Calculations on YCoAl2 (space group Cmcm) with DFT (PBE) yield a magnetic moment per atom of 0.00 Bohr magnetons per atom.